1. ordered SrBr<sub>0.25</sub>Cl<sub>1.75</sub> in P-43m: PBEsol+D3(BJ) (remark: doubtful: it includes the strain energy of another functional's geometry) formation energy referenced to the Fm-3m phases of SrCl<sub>2</sub> and SrBr<sub>2</sub> 6.718 meV atom⁻¹